compound; symmetry; theory; result; measured
hexagonal Ag1 Gd1 Mg1; P-62m; r2SCAN; "density 6.69 g/cm³; states at Fermi level 0.76 per eV per atom"; -
CaBeSiO4; P63; r2SCAN; "density 3.03 g/cm³; energy above competing phases 22 meV/atom; cohesive energy 6.31 eV/atom"; -
hexagonal B1 Lu1 Pt2; P6_222; PBE; "density 14.90 g/cm³; energy above competing phases -78 meV/atom; cohesive energy 6.36 eV/atom; states at Fermi level 0.20 per eV per atom"; -
tetragonal Al1 Au4; I4/m; PBE; "density 15.55 g/cm³; energy above competing phases 16 meV/atom; cohesive energy 3.33 eV/atom; states at Fermi level 0.27 per eV per atom"; Al1 Au4 (cubic): density = 16.38 g/cm³ (X-ray density from lattice constant)